We ran EAM (force field) on orthorhombic TiCuAl4 (Amm2) (-0.5% isotropic strain within the (001) plane) and found that its cell volume per atom is 16.1 Å3/atom.
When hexagonal Ca2H3PO6 (P-62m) (under uniaxial strain of +3.6% in the [0001] direction) is calculated with r2SCAN meta-GGA, the average electron effective mass is 0.60 m0.